[PBE+D3] beta-silicon nitride, P = 4 GPa, initial space group P63/m: ΔH relative to I-43d = -53.25 meV atom⁻¹